Computed values

With HSE06, we obtain for Ti3Rh2In3 in P-62m a density of states within about 0.2 eV of the Fermi level of 0.235 states/eV per atom. With r2SCAN+rVV10, we obtain for TiCo4Al3 in P4/mmm ((110)-plane biaxial strain: +2.4%) a density of states within about 0.2 eV of the Fermi level of 0.556 states/eV per atom. With r2SCAN, we obtain for Ni4AuAl3 in P4/mmm a density of states within about 0.2 eV of the Fermi level of 0.533 states/eV per atom. Calculations on TiPtRu2Si4 in Pm with LAK yield a density of states within about 0.2 eV of the Fermi level of 0.169 states/eV per atom.